crystal & symmetry & case & method & remark & result \\
\hline
YZrZnCd & I4/mmm, tetragonal & - & r2SCAN+SOC & - & volume 22.1 Å³ per atom \\
InSnSb & F-43m, cubic & - & DFT-HSE06 & - & enthalpy of formation 0.24 eV per atom \\
In₂Ga₃As₂Sb₃ & R3m, rhombohedral & +1% biaxial strain in the (10-10) plane & r2SCAN0 & - & volume 28.6 Å³ per atom \\
Ti4IrAu & P4/mmm & - & DFT-PBEsol & - & enthalpy of formation -0.54 eV per atom \\
Hf3RuZn2 & P4/mmm & - & LAK & doubtful: the cell isn't fully relaxed & volume 18.1 Å³ per atom \\
Pt₄InGa₃Ge₄ & P-43m, cubic & - & DFT-r2SCAN & - & calculated bandgap energy 0.00 eV \\
ScZr3Ga2 & P-4m2 & - & vdW-DF-C09 & doubtful: it includes the strain energy of another functional's geometry & enthalpy of formation -0.41 eV per atom \\
SrBi2O4 & C2/m & - & DFT (LDA) & doubtful: it includes the strain energy of another functional's geometry & enthalpy of formation -2.01 eV per atom \\
Cd2Zn2STeSe2 & Amm2 & - & Stillinger-Weber (force field) & - & bulk elastic modulus 64 GPa \\
Ti3VMo2Ru2N4 & C2 & - & DFT-r2SCAN & - & volume 11.6 Å³ per atom \\
Mg₂NiAu₃ & R-3m, rhombohedral & - & EAM (force field) & - & bulk elastic modulus 112 GPa \\
HfGe₅N₈ & I-4, tetragonal & - & r2SCAN+D3(BJ) & - & calculated bandgap energy 2.00 eV \\